[r²SCAN+D4] As1 Se4 Te1 in No. 12: shear modulus = 14 GPa, Young's modulus = 37 GPa
[GGA-PBEsol] As1 C3 Th4 in No. 166: shear modulus = 65 GPa, Young's modulus = 167 GPa